Calculated properties

| Crystal | Symmetry | Functional | Calculated density [g/cm3] | ⟨d$_{NN}$⟩ [angstrom] | Lattice parameter a [angstrom] | Unit cell dimension c [angstrom] | Mean distance between the arsenic site and the 3 closest atoms [angstrom] |
|---|---|---|---|---|---|---|---|
| B$_6$N$_5$As | R32, no. 155 | rev-vdW-DF2 | 2.830 | 1.515 | 4.627 | 19.93 | 1.823 |